Calculated properties

With DFT-r2SCAN, we obtain for an O atom (bonded to 1 In and 3 Zn; 2.61 Å from the defect) at interstitial H (charge +1; as a hydroxyl; nearest metals Zn at 2.4 Å, Zn at 2.5 Å, In at 2.7 Å, In at 2.7 Å and Zn at 3.0 Å) in amorphous In-Zn mixed oxide with a molar In-to-Zn ratio of 1:2 (remark: such values missed their lab check; a learned potential made the glass) a C_Q (e²qQ/h) of ¹⁷O of 3.31 MHz and an EFG asymmetry parameter η of 0.73.